Si(100)-(2×1), with one Cl on each dimer atom, etch step (*Si)SiCl3 → *SiCl + SiCl2(g) (SiCl2 leaving; once the site has reacted with 2 Cl2), 1.18 nm² cell / r²SCAN+rVV10 (remark: includes the strain of a crowded layer) / length of the new Si-Cl bond in the product: 2.12 Å